DFT results

At the r2SCAN+rVV10 level, the reaction Cl* + MoO2Cl2 → MoO2Cl3* (bound by one of its O in the place of that Cl) on HfO₂(-111) (monoclinic, chlorinated, terminal Cl 2.3/nm², bridging Cl 6.9/nm²) (1.31 nm² supercell) (remark: not checked against measurements; includes the strain of a crowded layer) shows a reaction energy (from the separated reactants to the adsorbed products) of -0.45 eV.